rev-vdW-DF2 predicts that Rh_6 cluster on β-Si3N4(10-10) with 4.5 NH2 and 4.5 NH groups per nm² (minimum-energy configuration found, non-reacted with the surface) (remark: the same calculation in r2SCAN+rVV10 missed its lab check; may include a change of the surface itself; an atom lies within the surface) has a formation energy per atom with respect to bulk metal of 2.12 eV, a cohesive energy per atom of the adsorbed cluster, including its bonding to the surface, vs. free atoms (positive = bound) of 3.99 eV, a dissociation energy into adsorbed 4-atom and 2-atom clusters of 3.22 eV and a dissociation energy into adsorbed 3-atom and 3-atom clusters of 4.18 eV. r²SCAN+rVV10 gives Mg5 cluster adsorbed on clean InP(110) (minimum-energy configuration found, non-reacted with the surface) (remark: this method missed its lab check; a larger cell may hold a lower, longer shape; the flat form isn't level) a formation energy per atom with respect to bulk metal of 0.04 eV, a cohesive energy per atom of the adsorbed cluster, including its bonding to the surface, vs. free atoms (positive = bound) of 1.78 eV and a dissociation energy into adsorbed 3-atom and 2-atom clusters of 0.34 eV. r²SCAN+rVV10 gives a 2-atom Mo cluster on the bare m-ZrO2(-111) surface (minimum-energy configuration found, non-reacted with the surface) (remark: this method missed its lab check) a formation energy per atom with respect to bulk metal of 3.31 eV and a cohesive energy per atom of the adsorbed cluster, including its bonding to the surface, vs. free atoms (positive = bound) of 2.68 eV. GGA-PBEsol gives Re_5/CH3–Si(111) (one CH3 on each top-layer Si atom) (minimum-energy configuration found, non-reacted with the surface) (remark: the same calculation in r2SCAN+rVV10 missed its lab check) a formation energy per atom with respect to bulk metal of 4.29 eV and a cohesive energy per atom of the adsorbed cluster, including its bonding to the surface, vs. free atoms (positive = bound) of 4.50 eV. GGA-PBEsol gives Mg2 cluster adsorbed on clean GaN(10-10) (minimum-energy configuration found, non-reacted with the surface) (remark: the same calculation in r2SCAN+rVV10 missed its lab check) a formation energy per atom with respect to bulk metal of 0.06 eV and a cohesive energy per atom of the adsorbed cluster, including its bonding to the surface, vs. free atoms (positive = bound) of 1.65 eV. RPBE predicts that Pd3 on θ-TaN(0001) terminated by a full NH layer in place of the next N (minimum-energy configuration found, non-reacted with the surface) (remark: the same calculation in r2SCAN+rVV10 missed its lab check; this method wrongly makes the bulk metal magnetic; a cluster changed between flat and heaped in this method; an idealized termination; the flat form isn't level) has a formation energy per atom with respect to bulk metal of 1.85 eV. r²SCAN+rVV10 predicts that the Re_3 cluster on a 1T-SnS2 monolayer (most stable structure found, including reactions with the surface) (remark: this method missed its lab check; it reacts with the surface, and a lower structure may well be missing) has a formation energy per atom with respect to bulk metal of 1.56 eV and a cohesive energy per atom of the adsorbed cluster, including its bonding to the surface, vs. free atoms (positive = bound) of 6.40 eV. r²SCAN+rVV10 predicts that Co5 cluster adsorbed on clean IrO2(110) (minimum-energy configuration found, non-reacted with the surface) (remark: this method missed its lab check; may include a change of the surface itself; the thin slab distorts; the reference is hcp Co, though this method puts fcc lower) has a formation energy per atom with respect to bulk metal of 0.42 eV.